First-principles data

[DFT-r2SCAN] baddeleyite-type HfO₂, Ba–La complex (BaHf–LaHf) (remark: the host may rearrange around Ba_Hf–La_Hf(-1); the host may rearrange around Ba_Hf(0)): binding energy (positive if they attract) (Ba_Hf(0) + La_Hf(-1) → Ba_Hf–La_Hf(-1)) = 0.27 eV